formula & space group & method & remark & result \\
\hline
In2Ge & Fm-3m & PET-MAD-S 1.6 (machine-learned potential) & - & elastic constant C$_{11}$ 40.22 GPa; elastic constant C$_{12}$ 38.42 GPa; elastic constant C$_{44}$ -14.38 GPa \\
tetragonal ScN & #136 & DFT-r2SCAN & doubtful: the cell is unstable against strain in DFT & elastic constant C$_{11}$ 110.0 GPa; elastic constant C$_{12}$ 129.2 GPa; elastic constant C$_{13}$ 140.7 GPa; elastic constant C$_{33}$ 245.7 GPa; elastic constant C$_{44}$ 62.94 GPa \\
trigonal Hg$_{2}$BeSeTe$_{2}$ & #156 & PET-MAD-S 1.6 (machine-learned potential) & doubtful: the cell is unstable against strain in DFT & elastic constant C$_{11}$ 43.02 GPa; elastic constant C$_{12}$ 47.75 GPa; elastic constant C$_{13}$ 33.30 GPa; elastic constant C$_{33}$ 97.35 GPa; elastic constant C$_{44}$ 15.53 GPa \\
rhombohedral AuCuO$_{2}$ & #166 & DFT-PBEsol & doubtful: the cell is unstable against strain in DFT & elastic constant C$_{11}$ 45.98 GPa; elastic constant C$_{12}$ 227.3 GPa; elastic constant C$_{13}$ 114.0 GPa; elastic constant C$_{33}$ 236.3 GPa; elastic constant C$_{44}$ 5.11 GPa \\
tetragonal CoAl$_{2}$ & #139 & DFT (LDA) & doubtful: differences from other cells or methods may come from unequal k-meshes, smearings or other settings & elastic constant C$_{11}$ 200.8 GPa; elastic constant C$_{12}$ 162.7 GPa; elastic constant C$_{13}$ 124.8 GPa; elastic constant C$_{33}$ 216.0 GPa; elastic constant C$_{44}$ 153.1 GPa \\
rhombohedral Mn$_{7}$Co & #166 & SevenNet-0 (machine-learned potential) & - & elastic constant C$_{11}$ 243.7 GPa; elastic constant C$_{12}$ 154.0 GPa; elastic constant C$_{13}$ 127.2 GPa; elastic constant C$_{33}$ 314.4 GPa; elastic constant C$_{44}$ 16.83 GPa \\
tetragonal Na$_{2}$InGaSe$_{4}$ & #82 & PET-OMAD-S+D3(BJ) (machine-learned potential) & doubtful: it relaxed to a cell whose proportions differ from the given one's by over 8% & elastic constant C$_{11}$ 72.21 GPa; elastic constant C$_{12}$ 34.85 GPa; elastic constant C$_{13}$ 15.90 GPa; elastic constant C$_{33}$ 34.79 GPa; elastic constant C$_{44}$ 15.76 GPa \\
trigonal Sn$_{3}$Si$_{4}$C$_{5}$ & #156 & MACE-MPA-0 (machine-learned potential) & - & elastic constant C$_{11}$ 74.38 GPa; elastic constant C$_{12}$ 98.77 GPa; elastic constant C$_{13}$ 91.84 GPa; elastic constant C$_{33}$ 163.6 GPa; elastic constant C$_{44}$ 16.70 GPa \\